ring species CH(SiCl)CHCHCHCH adsorbed on hexagonal-phase MoSi2(10-11) with Si as the outermost layer | rev-vdW-DF2 | nearest surface Mo distance from adsorbate Si: 2.45 Å | shortest Si-Si bond length at the adsorbate/surface interface: 2.46 Å | nearest surface Si distance from adsorbate C: 1.94 Å | Cl–Si bond length in the adsorbate: 2.12 Å | Si–C bond length in the adsorbate: 1.94 Å | maximum C-C bond length within the adsorbate: 1.56 Å
SiCl2OH on Si-terminated Mo3Si(110) | rev-vdW-DF2 | nearest surface Mo distance from adsorbate Si: 2.49 Å | nearest surface Mo distance from adsorbate Cl: 2.62 Å | O–H bond length in the adsorbate: 0.97 Å | O–Si bond length in the adsorbate: 1.66 Å | longest silicon-chlorine bond length in the adsorbate: 2.31 Å
SiHF on Si-terminated Mo5Si3(110) | rev-vdW-DF2 | nearest surface Mo distance from adsorbate Si: 2.52 Å | F–Si bond length in the adsorbate: 1.63 Å | Si–H bond length in the adsorbate: 1.50 Å
cyclo-SiSiSi adsorbed on Mo(321) | rev-vdW-DF2 (remark: an adsorbate's atoms are at most weakly bonded to each other) | nearest surface Mo distance from adsorbate Si: 2.44 Å | maximum Si-Si bond length within the adsorbate: 2.73 Å